First-principles data

NbIrAgAl (F-43m, No. 216) | HISS | B_0: 214 GPa
HfRuTiSi2 (I-4m2) | HISS (remark: without LO-TO splitting) | highest Γ-point phonon frequency: 554 1/cm